First-principles data

reaction Ni(acac)* → Ni(CH3C(O)CC(CH3)O)* + H* on Al/Ni-terminated NiAl(110), acac: acetylacetonate by harmonic transition-state theory on rev-vdW-DF2 (remark: this method missed its lab check on barriers; the barrier may be too low, as DFT didn't follow the whole path) → log10 kf(200 °C) in s⁻¹ 3.6, log10 kf(300 °C) in s⁻¹ 5.3, log10 kf(400 °C) in s⁻¹ 6.5, log10 kb (s⁻¹ per site, unit coverages) at 300 °C 4.9
NiCl2(10-14) plus one NiCl2 unit, reaction Ni* + Cl* + Hhfac(g) → Ni(hfac)* + HCl(g) at the added Ni atom (originally bonded to 4 Cl), surface unit cell of 1.44 nm² by ωB97M-V//r²SCAN+rVV10 (remark: not checked against measurements) → reaction energy for uptake of the ligand -0.76 eV
bare Mo(110), reaction Ru(tmm)(CO)3 → C7H5O3Ru* + H* (by C-H scission; Ru(tmm)(CO)3 = tricarbonyl(trimethylenemethane)ruthenium) at a full inhibitor layer of aniline (bound by aniline → C6H6N* + ½ H2; 2.6 per nm²), 1.54 nm² cell, gas at 10 Pa by transition-state theory on r²SCAN+rVV10 (remark: not checked against measurements; assumes that the H is carried off; the inhibitors move aside, over an unknown barrier; with estimated vibrations) → log10(r_net / s⁻¹) per site at 150 °C, competing reactions neglected -25.3, log10(r_net / s⁻¹) per site at 250 °C, competing reactions neglected -21.1, log10(r_net / s⁻¹) per site at 350 °C, competing reactions neglected -18.2
GaN(0001), with three Cl for every four top Ga atoms, etch step *GaCl2 + *N + HF(g) + HF(g) → *GaCl2-F + *N-H + HF(g) (HF splitting its H-F bond over GaCl2 and N, with a second HF as the proton's relay), surface unit cell of 1.05 nm² by ωB97M-V//r²SCAN+rVV10 (remark: not checked against measurements; a higher saddle may lie on the way; other bonds change too; the polar slab has an unscreened field; the product isn't quite the equation's; the saddle covers only a later part of the step; the saddle covers only part of the step) → ETS − E_intermediate for the reverse step 0.84 eV
beta-Ga2O3 in C2/m, Si on Ga's site next to interstitial O, charge -1, on the Ga site with 4 O at 1.84 to 1.87 Å by DFT-r2SCAN (remark: such values missed their lab check, which had only other elements) → initial-state chemical shift of the gallium 2p binding energy for one atom 2.2 Å from the centre of the defect, referenced to the perfect lattice -0.73 eV, initial-state chemical shift of the gallium 2p binding energy for one atom 2.3 Å from the centre of the defect, referenced to the perfect lattice -0.26 eV, initial-state chemical shift of the gallium 2p binding energy for one atom 3.0 Å from the centre of the defect, referenced to the perfect lattice -0.16 eV, initial-state chemical shift of the gallium 2p binding energy for one atom 3.5 Å from the centre of the defect, referenced to the perfect lattice -0.20 eV, initial-state chemical shift of the gallium 2p binding energy for one atom 3.7 Å from the centre of the defect, referenced to the perfect lattice -0.20 eV, initial-state chemical shift of the gallium 2p binding energy for one atom 3.8 Å from the centre of the defect, referenced to the perfect lattice -0.11 eV
bare amorphous InGaZnO4, reaction NH3 → NH2* + H* (dissociative adsorption), 1.16 nm² cell by r²SCAN+rVV10 (remark: one patch of a glass that a learned potential made) → zero-point energy correction to the activation barrier from the adsorbed state -0.06 eV, change in zero-point energy from the separated reactants to the transition state 0.05 eV, zero-point energy correction to the adsorption energy before reaction 0.12 eV, zero-point correction to the reaction energy (from the separated reactants to the product) 0.09 eV
wurtzite CdS in P63mc, interstitial Cl by DFT-HSE06 (remark: a lower state may be missing; this method missed its lab check) → most positive thermodynamically stable charge state 1 e, lowest thermodynamically stable charge state -1 e
wurtzite AlN with Y on 33.3% of the cation sites, (0001) film at +3% biaxial strain, one quasi-random Al32Y16N48 cell by r²SCAN+rVV10 (remark: not checked against measurements) → open-circuit longitudinal sound velocity along the c axis 7.87 km/s
θ-TaN(0001), with a full layer of NH in the places of the next N, butanethiol adsorbed, 0.89 nm² cell by r²SCAN+rVV10 (remark: not checked against measurements; a structure isn't fully relaxed) → adsorption energy for molecular (undissociated) adsorption, negative if favorable -0.63 eV
amorphous In-Ga-Zn oxide (In:Ga:Zn = 1:4:1), Ga atom (bonded to 6 O; 3.15 Å from the defect) at an O vacancy holding two H (charge 0; as two H on metals; the missing O was bonded to 1 In and 2 Ga; nearest metals Ga at 2.1 Å, Ga at 2.4 Å, In at 2.5 Å, Ga at 2.9 Å and Ga at 3.3 Å) by LAK on r²SCAN geometries (remark: such values missed their lab check; a learned potential made the glass; the sign means little, as η is near 1) → gallium-71 quadrupolar coupling C_Q -17.9 MHz
amorphous SiO2 film surface with an areal OH density of 4.1/nm², reaction O-H* + Ru(dmpd)2 → O-Ru(dmpd)* + Hdmpd (Ru(dmpd)2 = bis(2,4-dimethylpentadienyl)ruthenium) at a full inhibitor layer of acetic acid (bound by AcOH + OH* → C2H3O2* + H2O; 3.4 per nm²), less one molecule per cell,, in-plane cell area 1.45 nm², pressure of the gas 10 Pa by transition-state theory on ωB97M-V//r²SCAN+rVV10 (remark: not checked against measurements; a lower path may exist; a spectator ligand has slipped on or left its metal; an unconfirmed saddle; one patch of a glass that a learned potential made; the slab has a lower form; with estimated vibrations) → log10 of the rate constant from the adsorbed state in s⁻¹ at 250 °C -8.6
an adlayer of C2H4 on Si-terminated IrSi(011) (axes b < a < c), 1.57 nm² cell by r²SCAN+rVV10//rev-vdW-DF2 (remark: not checked against measurements; at best metastable in rev-vdW-DF2; a forced packing, past saturation) → integral adsorption energy per adsorbate at 7.0 nm⁻² (negative if bound) -0.92 eV
the gas-phase reaction Al(N(CH3)2)2(EtCp) → Al(N(CH3)2)(EtCp) + N(CH3)2 by a collision-limit estimate on ωB97M(2)//PBE0-D3(BJ) with Lindemann falloff (remark: not checked against measurements) → log10 of the upper limit to the rate constant in s⁻¹ at 300 °C in 100 Pa of N2 -12.2
t-phase Hf0.5Zr0.5O2 (space group P42/nmc) with 12.5 cation% Te, fully relaxed, single Hf14Zr14Te4O64 SQS by r²SCAN+rVV10 (remark: this method missed its lab check; the tetragonal cell is distorted, and is tetragonal only on average; the cell is held, and may deform if free; functionals disagree widely) → mean static dielectric constant at fixed strain 50.5, lowest principal static dielectric constant at constant strain 26.8, intermediate principal clamped static permittivity ε^S 52.8, highest principal static relative permittivity at constant strain 71.8
C replacing Si at the coincidence heterointerface of CoSi(001) in the B20 structure and the N-terminated (111) face of TiN, area per solute 1.15 nm², supercell with 6:15 surface cells, rotation angle 0°, in-plane strains in TiN of 1.5% and -2.4% by DFT-PBEsol (remark: the same calculation in r2SCAN missed its lab check; an idealized interface, with no sites tried inside the TiN; the interface was relaxed in a higher electronic state) → Rice-Wang change in work of separation per solute atom, solute on the CoSi fracture surface (negative if embrittling) 0.10 eV
Si0.5Ge0.5(100)(2×1) with two H per dimer (one on each atom), etch step (*Ge)2(*GeH)Si(OH) + H2O(g) → (*Ge)2Si(OH)2 + *GeH2 (H2O breaking the Si-Ge dimer bond), 1.22 nm² slab cell, reaction at the Si with starting bonds of 1.66 Å to O and 2.39, 2.39 and 2.46 Å to Ge, of which the 2.46 Å one is cleaved by transition-state theory on HSE06-D3(BJ)//r²SCAN+rVV10 with a ωB97M-V cluster correction (remark: r2SCAN+rVV10 missed its lab check on barriers; one random arrangement of the alloy) → log10 of the rate of passage through the TS in s⁻¹ per free site from the gas-phase reactant at 1 Torr and 25 °C -11.7, log10 of the rate of passage through the TS in s⁻¹ per free site from the gas-phase reactant at 1 Torr and 250 °C -5.7, log10 of the rate of passage through the TS in s⁻¹ per free site from the gas-phase reactant at 1 Torr and 600 °C -2.4, decadic logarithm of the barrier-crossing rate constant in s⁻¹ from the adsorbed state at 25 °C -7.9, decadic logarithm of the barrier-crossing rate constant in s⁻¹ from the adsorbed state at 250 °C 0.6, decadic logarithm of the barrier-crossing rate constant in s⁻¹ from the adsorbed state at 600 °C 5.1
gaseous SnF3Cl, name: chlorotrifluorotin by binary-encounter-Bethe (BEB) theory on Hartree-Fock orbitals with an ωB97M-V threshold (remark: not checked against measurements) → Maxwellian electron-impact ionization rate coefficient at Te = 2 eV 3.9e-17 m³/s, Maxwellian electron-impact ionization rate coefficient at Te = 3 eV 5.4e-16 m³/s, Maxwellian electron-impact ionization rate coefficient at Te = 5 eV 5.4e-15 m³/s, Maxwellian electron-impact ionization rate coefficient at Te = 10 eV 3.9e-14 m³/s
clean (100)-oriented TiN surface, reaction [C4H9S]* + WF6 → F* + [C4H9S]WF5 at a full inhibitor layer of butanethiol (bound by BuSH → C4H9S* + ½ H2; 5.6 per nm²), in-plane cell area 1.78 nm², pressure of the gas 10 Pa by transition-state theory on r²SCAN+rVV10 (remark: not checked against measurements; from a constrained structure, not a true saddle; in the adsorbed product the ligand only bridges to the surface; other bonds change too; the constraint may raise the top; the reference layer relaxed to a lower form; the top may be a constrained point on the way into the layer; with estimated vibrations) → log10 of the backward rate constant (s⁻¹) at 400 °C 8.6
amorphous Si3N4 with 4.3 NH2 and 4.3 NH per nm², reaction [C4H7O2]* + Mo(CO)6 → [C4H7O2]Mo(CO)5* + CO at a full inhibitor layer of butanoic acid (bound by nPrCOOH + NH2* → C4H7O2* + NH3; 4.3 per nm²), 1.16 nm² cell by r²SCAN+rVV10 (remark: one patch of a glass that a learned potential made; the slab has a lower form) → dTS(Mo–O), reacting atoms 2.80 Å, dTS(Mo–C), reacting atoms 2.98 Å
GaAs, fluorine substitutional on arsenic, neutral, off-site F, vacancy–interstitial-like, defect concentration 1×10²⁰ cm⁻³, 300 K, RTA by HSE06 (partly with r²SCAN force constants) + T-matrix and Boltzmann transport (remark: the same calculation in r2SCAN missed its lab check) → 50% accumulation frequency of the lattice thermal conductivity 1.2 THz, phonon MFP at 50% thermal conductivity accumulation 310 nm
m-ZrO2(-111) hydroxylated with 4.5 bridging OH nm⁻², reaction [C6H5N]H* + Ru(EtCp)2 → [C6H5N]Ru(EtCp)* + EtCpH (Ru(EtCp)2 = bis(ethylcyclopentadienyl)ruthenium) at a full inhibitor layer of aniline (bound by aniline + OH* → C6H6N* + H2O; 2.3 per nm²), less one molecule per cell,, in-plane cell area 1.33 nm², pressure of the gas 10 Pa by transition-state theory on rev-vdW-DF2//r²SCAN+rVV10 (remark: not checked against measurements; with estimated vibrations) → log10 of the rate constant from the adsorbed state in s⁻¹ at 250 °C -14.6
near-interfacial V_O in an amorphous HfO2/In3GaZn2O8 bilayer, both layers amorphous, mixed Hf/In/Zn coordination (2/1/1), 0.4 Å inside a-HfO2 from interface 1 by DFT-HSE06 (remark: one site in one model) → net spin polarization N↑ − N↓ in charge state 0 0.00 μB, minimum Zn-In distance across the vacancy (q = 0) 2.65 Å
O solute atom in the Σ9 (114)/[1-10] symmetric tilt GB of face-centred cubic Ir, solute on the Ir site 0.6 Å away from the interface plane, boundary area of 1.25 nm² per solute atom by DFT-r2SCAN (remark: this method missed its lab check; the solute relaxes over 1 Å off that site) → dopant or impurity segregation energy, bulk Ir substitutional site as zero (negative if trapped) -1.52 eV
F at the Ir(111)/Ti(0001) coincidence interface, interfacial solute density of one atom per 1.02 nm², 16:13 surface cells in coincidence at 13.9°, titanium layer strained by 2.7% and 2.7% by DFT-PBEsol (remark: the same calculation in r2SCAN missed its lab check; an idealized interface, with no sites tried inside the Ti; the interface's composition is only metastable; a lower structure may exist; a lower, rearranged form isn't counted; the conductor would break within itself first) → Rice-Wang ΔW_sep per solute, solute retained on the cleaved Ti surface (< 0 embrittling) -2.07 eV